Task: estimate the transition-state theory on HSE06-D3(BJ)//r2SCAN+rVV10 result for the etch step (*O)2SiF2 + Cl2(g) → (*O)SiClF2 + *OCl (Cl2 breaking the Si-O back bond) on α-quartz SiO2(0001) with 9.7 F per nm² (1.44 nm² cell) (remark: r2SCAN+rVV10 missed its lab check on barriers; a lower path may exist).
Answer: log10(rate/s⁻¹) per free site, from the gas at 1 Torr and 25 °C -45.5, log10(rate/s⁻¹) per free site, from the gas at 1 Torr and 250 °C -25.1, log10(rate/s⁻¹) per free site, from the gas at 1 Torr and 600 °C -14.1, log10 of the first-order rate constant in s⁻¹ for reaction of the adsorbed reactant at 25 °C -38.6 and log10 of the first-order rate constant in s⁻¹ for reaction of the adsorbed reactant at 250 °C -17.2